Simulation summary

We ran DFT (r2SCAN) on Ni6Zn2C (P4/mmm) and found that its ΔHf is -0.11 eV/atom. When monoclinic HfTi₃C₃N (Pm, no. 6) is calculated with DFT (r2SCAN), the ΔHf is -1.24 eV/atom. When monoclinic NaSbO₂ (C2/c, no. 15) is calculated with DFT (r2SCAN), the ΔHf is -1.62 eV/atom. When Mo2SiS6 (Aem2) is calculated with r²SCAN+rVV10, the ΔHf is -0.88 eV/atom. We ran DFT (r2SCAN) on tetragonal VMo₇PdAu₃ (P4₂mc, no. 105) and found that its ΔHf is 0.15 eV/atom. We ran r²SCAN+rVV10 on Zn3In6P8 (I-4m2) and found that its ΔHf is -0.26 eV/atom. We ran DFT (r2SCAN) on triclinic La₇YBi₇IO₃₂ (P1, no. 1) (no spin) and found that its ΔHf is -2.11 eV/atom. In the lab, CuS (P63/mmc) shows a formation enthalpy of -53.1 kJ/mol (298 K). When trigonal CuS (P3̄m1, no. 164) is calculated with DFT (r2SCAN), the ΔHf is -0.26 eV/atom.